We ran r2SCAN on In4HgSeTeS (Pm) ((2,2) superlattice) and found that its cell volume per atom is 27 Å³ per atom.